Calculated properties

compound	case	method	remark	result
porous methylated silica glass (SiCOH) containing two CH3 groups per three Si (modeled by Si₂₇C₁₈O₄₅H₅₄)	one Ar atom	PBE0-D3(BJ) on r2SCAN+rVV10 geometries	not checked against measurements; the glass is a bond-switching model; in some cells the top is approximate, as no saddle converged	permeation energy barrier ΔE_perm (top of the easiest pathway through the glass, with the free gas as zero), median value for 5 cells -0.10 eV; median diffusion barrier over 5 cells (highest point on the lowest-barrier path through the glass, relative to the lowest-energy site) 0.07 eV
amorphous SiO₂ (low density)	one HCl molecule	rev-vdW-DF2 on r2SCAN+rVV10 geometries	not checked against measurements; the glass is a bond-switching model; in some cells the top is approximate, as no saddle converged	permeation energy barrier ΔE_perm (top of the easiest pathway through the glass, with the free gas as zero), median value for 5 cells 0.01 eV; median diffusion barrier over 5 cells (highest point on the lowest-barrier path through the glass, relative to the lowest-energy site) 0.38 eV
amorphous Si₃₆O₇₅H₆ cell representing SiO₂ with one OH per six silicon atoms	one Kr atom, at the bottleneck of one simulation cell, within a ring of 12 Si and 12 O, centered 2.28 Å from the nearest atom of the unperturbed glass, shortest contact Kr···O 2.83 Å	rev-vdW-DF2 on r2SCAN+rVV10 geometries	not checked against measurements; the glass is a bond-switching model	bottleneck energy of the easiest permeation path through the glass, relative to the permeant in vacuum 0.75 eV; E_a for diffusion (highest transition state on the easiest route through the glass vs. the most stable site) 1.09 eV
Si₃₂C₁₆O₄₈H₃₂ supercell representing OSG (SiCOH) with one CH₂ bridge per three oxygen bridges	one CO molecule, bottleneck of one supercell, Si7C1O6 ring, centered 2.02 Å from the nearest atom of the pristine host, shortest guest–host distance 2.13 Å for O···H	r2SCAN+rVV10	not checked against measurements; the glass is a bond-switching model	bottleneck energy of the easiest permeation path through the glass, relative to the permeant in vacuum 1.00 eV; E_a for diffusion (highest transition state on the easiest route through the glass vs. the most stable site) 1.29 eV; zero-point contribution to the permeation barrier 0.05 eV
glassy ZrSiO₄	one He atom, at the migration bottleneck of one glass model, inside a ring with 2 Zr, 4 Si and 6 O members, centred 1.8 Å from the nearest atom before gas insertion, tightest contact 2.10 Å from guest He to host O	rev-vdW-DF2 on r2SCAN+rVV10 geometries	the same calculation in r2SCAN+rVV10 missed its lab check on average over such films; a learned potential made the glass	bottleneck energy of the easiest permeation path through the glass, relative to the permeant in vacuum 1.07 eV; E_a for diffusion (highest transition state on the easiest route through the glass vs. the most stable site) 1.01 eV
a-C:H (36 at.% H, C₉₆H₅₄)	one Ne atom, at the bottleneck of one simulation cell, centered 1.89 Å from the nearest atom of the unperturbed glass, shortest guest–host contact Ne···H 1.99 Å	rev-vdW-DF2 on r2SCAN+rVV10 geometries	not checked against measurements; the glass is a bond-switching model	bottleneck energy of the easiest permeation path through the glass, relative to the permeant in vacuum 0.55 eV; E_a for diffusion (highest transition state on the easiest route through the glass vs. the most stable site) 0.67 eV
amorphous hydrogenated silicon carbonitride (a-SiCN:H) containing 39 at.% hydrogen (Si₃₆N₂₂C₂₈H₅₄ model)	one N2 molecule, bottleneck of one supercell, Si13C10N3 ring, centered 1.78 Å from the nearest atom of the pristine host, shortest guest–host distance 2.28 Å for N···H	r2SCAN+rVV10	not checked against measurements; the glass is a bond-switching model	bottleneck energy of the easiest permeation path through the glass, relative to the permeant in vacuum 0.48 eV; E_a for diffusion (highest transition state on the easiest route through the glass vs. the most stable site) 0.74 eV; zero-point contribution to the permeation barrier 0.04 eV
amorphous MgSiO3	one H2 molecule, at one cell's bottleneck, in a ring of 2 Mg, 2 Si and 4 O atoms, centred 1.8 Å from the nearest atom of the undisturbed glass, closest contact H to Mg 1.86 Å	rev-vdW-DF2 on r2SCAN+rVV10 geometries	not checked against measurements; a learned potential made the glass; a lower path may be missing	bottleneck energy of the easiest permeation path through the glass, relative to the permeant in vacuum 1.53 eV; E_a for diffusion (highest transition state on the easiest route through the glass vs. the most stable site) 1.61 eV
amorphous sp²-BN	one Xe atom, passing through the bottleneck of one cell (ring of 7 B and 7 N), centred 1.55 Å from the nearest atom of the undeformed glass, tightest contact Xe to B at 2.44 Å	PBE0-D3(BJ) on r2SCAN+rVV10 geometries	not checked against measurements; the glass is a bond-switching model; bonds of the glass change	bottleneck energy of the easiest permeation path through the glass, relative to the permeant in vacuum 6.24 eV; E_a for diffusion (highest transition state on the easiest route through the glass vs. the most stable site) 6.38 eV
glassy Si₄O₅N₂	one Cl2 molecule, at the migration bottleneck of one glass model, inside a ring with 8 Si, 4 N and 4 O members, centred 1.91 Å from the nearest atom before gas insertion, tightest contact 2.50 Å from guest Cl to host O	PBE0-D3(BJ) on r2SCAN+rVV10 geometries	not checked against measurements; a learned potential made the glass; for the intact gas, which may also react with the glass	bottleneck energy of the easiest permeation path through the glass, relative to the permeant in vacuum 4.16 eV; E_a for diffusion (highest transition state on the easiest route through the glass vs. the most stable site) 4.28 eV
a-SiOCN (11 at.% H, Si₄₀O₄₀N₁₈C₁₀H₁₄ supercell)	one H2O molecule, at the bottleneck of one simulation cell, centered 3.09 Å from the nearest atom of the unperturbed glass, shortest guest–host contact H···O 2.18 Å	r2SCAN+rVV10	not checked against measurements; the glass is a bond-switching model; for the intact gas, which may also react with the glass; the top is approximate, as no saddle converged	bottleneck energy of the easiest permeation path through the glass, relative to the permeant in vacuum -0.46 eV; E_a for diffusion (highest transition state on the easiest route through the glass vs. the most stable site) 0.34 eV; zero-point contribution to the permeation barrier 0.06 eV
glassy ZrO₂	one N2 molecule	r2SCAN+rVV10	not checked against measurements; a learned potential made the glass; for the intact gas, which may also react with the glass; in some cells one of the path's saddles is unconfirmed, so the barrier may be too low, or a lower path may be missing	permeation energy barrier ΔE_perm (top of the easiest pathway through the glass, with the free gas as zero), median value for 5 cells 4.82 eV; ZPVE-corrected permeation energy barrier (top of the easiest percolation path through the glass, free gas taken as zero, median over 5 cells) 4.88 eV; median diffusion barrier over 5 cells (highest point on the lowest-barrier path through the glass, relative to the lowest-energy site) 3.61 eV; E_diff incl. ZPE (top of easiest path through the glass vs. lowest site, median of 5 cells) 3.60 eV
H-free amorphous silicon oxycarbide with 9 at.% C (Si₄₂C₁₀O₆₄ model)	one HF molecule, at the bottleneck of one simulation cell, within a ring of 9 Si and 9 O, centered 2.42 Å from the nearest atom of the unperturbed glass, shortest contact H···O 1.57 Å	PBE0-D3(BJ) on r2SCAN+rVV10 geometries	not checked against measurements; the glass is a bond-switching model; for the intact gas, which may also react with the glass	bottleneck energy of the easiest permeation path through the glass, relative to the permeant in vacuum -0.16 eV; E_a for diffusion (highest transition state on the easiest route through the glass vs. the most stable site) 0.36 eV
a-SiBCN (8 at.% H, Si₂₈B₂₄N₅₄C₈H₁₀ supercell)	one CO molecule	PBE0-D3(BJ) on r2SCAN+rVV10 geometries	not checked against measurements; the glass is a bond-switching model; for the intact gas, which may also react with the glass; may be too low, as a cell with no path isn't counted	permeation energy barrier ΔE_perm (top of the easiest pathway through the glass, with the free gas as zero), median value for 4 cells 0.88 eV
amorphous Si₄₄N₆₂H₂₆ (a model of SiN:H at 20 at.% H concentration)	one Ne atom	r2SCAN on r2SCAN+rVV10 geometries	not checked against measurements; the glass is a bond-switching model; in some cells the barrier is only a lower bound for its path, or the top is approximate, as no saddle converged	permeation energy barrier ΔE_perm (top of the easiest pathway through the glass, with the free gas as zero), median value for 5 cells 1.27 eV; median diffusion barrier over 5 cells (highest point on the lowest-barrier path through the glass, relative to the lowest-energy site) 1.15 eV
glassy Ta₂O₅	one He atom, at the bottleneck of one simulation cell, within a ring of 7 Ta and 7 O, centered 1.73 Å from the nearest atom of the unperturbed glass, shortest contact He···O 2.09 Å	r2SCAN+rVV10	not checked against measurements; a learned potential made the glass	bottleneck energy of the easiest permeation path through the glass, relative to the permeant in vacuum 0.81 eV; E_a for diffusion (highest transition state on the easiest route through the glass vs. the most stable site) 0.83 eV; zero-point contribution to the permeation barrier 0.06 eV
Si₃₂P₄O₇₄ model of phosphosilicate glass with one phosphorus atom per eight silicon atoms	one He atom, at the migration bottleneck of one glass model, inside a ring with 5 Si, 1 P and 6 O members, centred 2.12 Å from the nearest atom before gas insertion, tightest contact 2.33 Å from guest He to host O	PBE0-D3(BJ) on r2SCAN+rVV10 geometries	not checked against measurements; the glass is a bond-switching model	bottleneck energy of the easiest permeation path through the glass, relative to the permeant in vacuum 0.31 eV; E_a for diffusion (highest transition state on the easiest route through the glass vs. the most stable site) 0.36 eV
organosilicate glass (SiCOH) with CH3/Si = 1/3 (Si₃₀C₁₀O₅₅H₃₀ model)	one CO2 molecule, at the bottleneck of one simulation cell, centered 2.36 Å from the nearest atom of the unperturbed glass, shortest guest–host contact O···H 2.35 Å	r2SCAN+rVV10	not checked against measurements; the glass is a bond-switching model; one of the path's saddles is unconfirmed, so the barrier may be too low	bottleneck energy of the easiest permeation path through the glass, relative to the permeant in vacuum 0.41 eV; E_a for diffusion (highest transition state on the easiest route through the glass vs. the most stable site) 0.88 eV; zero-point contribution to the permeation barrier 0.04 eV
borophosphosilicate glass (BPSG) with 3 B and 2 P atoms per 14 Si atoms (Si₂₈B₆P₄O₇₅ cell)	one NH3 molecule, at the migration bottleneck of one glass model, inside a ring with 9 Si, 1 P and 10 O members, centred 2.12 Å from the nearest atom before gas insertion, tightest contact 1.93 Å from guest H to host O	PBE0-D3(BJ) on r2SCAN+rVV10 geometries	not checked against measurements; the glass is a bond-switching model; a lower path may be missing	bottleneck energy of the easiest permeation path through the glass, relative to the permeant in vacuum 0.64 eV; E_a for diffusion (highest transition state on the easiest route through the glass vs. the most stable site) 1.63 eV
amorphous hydrogenated silicon carbonitride (a-SiCN:H) containing 21 at.% hydrogen (Si₄₆N₃₂C₂₆H₂₈ model)	one H2O molecule, at the migration bottleneck of one glass model, inside a ring with 9 Si, 4 C and 5 N members, centred 1.68 Å from the nearest atom before gas insertion, tightest contact 1.52 Å from guest H to host N	PBE0-D3(BJ) on r2SCAN+rVV10 geometries	not checked against measurements; the glass is a bond-switching model; for the intact gas, which may also react with the glass	bottleneck energy of the easiest permeation path through the glass, relative to the permeant in vacuum 0.56 eV; E_a for diffusion (highest transition state on the easiest route through the glass vs. the most stable site) 1.25 eV
glassy TiO₂	one H2 molecule, at the bottleneck of one simulation cell, within a ring of 4 Ti and 4 O, centered 1.83 Å from the nearest atom of the unperturbed glass, shortest contact H···O 1.91 Å	r2SCAN+rVV10	not checked against measurements; a learned potential made the glass; for the intact gas, which may also react with the glass	bottleneck energy of the easiest permeation path through the glass, relative to the permeant in vacuum 1.42 eV; E_a for diffusion (highest transition state on the easiest route through the glass vs. the most stable site) 1.30 eV; zero-point contribution to the permeation barrier 0.21 eV
carbon-doped oxide (SiCOH) with one CH3 per Si (amorphous Si₂₂C₂₂O₃₃H₆₆ model)	one triplet O2 molecule, at the bottleneck of one simulation cell, centered 1.5 Å from the nearest atom of the unperturbed glass, shortest guest–host contact O···H 2.47 Å	r2SCAN+rVV10	not checked against measurements; the glass is a bond-switching model; the search can miss sites where the gas takes an electron or reacts; the gas only turns or shifts at the saddle; the top is approximate, as no saddle converged	bottleneck energy of the easiest permeation path through the glass, relative to the permeant in vacuum 0.06 eV; E_a for diffusion (highest transition state on the easiest route through the glass vs. the most stable site) 0.32 eV; zero-point contribution to the permeation barrier 0.03 eV
fluorosilicate glass (SiOF) with 7 atomic percent fluorine (model composition Si₃₆F₈O₆₈)	one He atom, at the bottleneck of one simulation cell, within a ring of 11 Si and 11 O, centered 2.21 Å from the nearest atom of the unperturbed glass, shortest contact He···O 2.42 Å	rev-vdW-DF2 on r2SCAN+rVV10 geometries	not checked against measurements; the glass is a bond-switching model	bottleneck energy of the easiest permeation path through the glass, relative to the permeant in vacuum 0.16 eV; E_a for diffusion (highest transition state on the easiest route through the glass vs. the most stable site) 0.22 eV
glassy HfSiO₄	one Ar atom, at the migration bottleneck of one glass model, inside a ring with 2 Hf, 6 Si and 8 O members, centred 1.48 Å from the nearest atom before gas insertion, tightest contact 2.48 Å from guest Ar to host O	rev-vdW-DF2 on r2SCAN+rVV10 geometries	not checked against measurements; a learned potential made the glass; bonds of the glass change	bottleneck energy of the easiest permeation path through the glass, relative to the permeant in vacuum 1.40 eV; E_a for diffusion (highest transition state on the easiest route through the glass vs. the most stable site) 1.67 eV
Si₄₀C₄₄H₆₀ model of a-SiC:H at 42 at% H	one He atom, at the bottleneck of one simulation cell, centered 1.22 Å from the nearest atom of the unperturbed glass, shortest guest–host contact He···H 2.04 Å	r2SCAN on r2SCAN+rVV10 geometries	not checked against measurements; the glass is a bond-switching model	bottleneck energy of the easiest permeation path through the glass, relative to the permeant in vacuum 0.33 eV; E_a for diffusion (highest transition state on the easiest route through the glass vs. the most stable site) 0.31 eV